Calculated properties

DFT-LDA predicts that monoclinic AuSbO₄ [C2/c, No. 15] has a lowest zone-centre optic mode frequency (negative when imaginary) of 90.57 cm-1. DFT-LDA gives tetragonal SrGeSSe [P4/mmm, No. 123] a lowest zone-centre optic mode frequency (negative when imaginary) of -181.5 cm-1. PET-MAD-S 1.6+D3(BJ) (machine-learned potential) predicts that monoclinic Al₄InSb₄P [Cm, No. 8] has a lowest zone-centre optic mode frequency (negative when imaginary) of 41.08 cm-1. DFT (PBEsol) predicts that K2VBr3F [Immm] (remark: not the ground state) has a lowest zone-centre optic mode frequency (negative when imaginary) of 45.77 cm-1.